ordered Ta0.5Nb0.5Sb (space group No. 25) | r2SCAN | wavenumber of the lowest-lying optical phonon at the Brillouin zone centre (negative if imaginary) 51.62 cm-1
ordered Cd0.8Mg0.2Se (space group No. 166) | SevenNet-l3i5 (machine-learned potential) | wavenumber of the lowest-lying optical phonon at the Brillouin zone centre (negative if imaginary) 35.51 cm-1
RhTi2 (space group No. 139), -3.6% biaxial strain in the (001) plane | r2SCAN | (001) out-of-plane strain 4.171 %
AlTa2 (space group No. 139) | rev-vdW-DF2 | density of states N(E) averaged over approximately E_F ± 0.2 eV 0.980 states/eV per atom | ⟨v_F⟩ 2.982 10⁵ m/s
Cd5MgS6 (space group No. 8), -3.6% biaxial strain in the (010) plane | PBEsol | E_strain 16.93 meV per atom | mean in-plane stress σ_∥ (positive = tensile) -3.023 GPa
VRu2Zn (space group P4/mmm) | r2SCAN | atomic volume 13 Å^3/atom
SbSeY2 (space group No. 166), on the lattice of Sc2SbSe | mBEEF | density of states N(E) averaged over approximately E_F ± 0.2 eV 0.316 states/eV per atom | ⟨v_F⟩ 7.532 10⁵ m/s
CdZnSn2As4 (space group I-4), at 6 GPa | PBEsol | atomic volume 24 Å^3/atom